First-principles data

- tetragonal CdSnAs₂(100)/cubic AlSb(100) heterostructure, lattice match 2: r2SCAN+rVV10 with dielectric-dependent hybrid r2SCAN band edges (remark: not checked against measurements) valence band offset ΔEv (positive if lower in AlSb) 0.00 eV, conduction band offset ΔEc (positive if lower in AlSb) -1.49 eV
- orthorhombic La₂TiO₅(010)/orthorhombic SiSe₂(110) heterostructure: r2SCAN+rVV10 with HSE06 band edges valence band offset ΔEv (positive if lower in SiSe₂) -0.08 eV, conduction band offset ΔEc (positive if lower in SiSe₂) 2.36 eV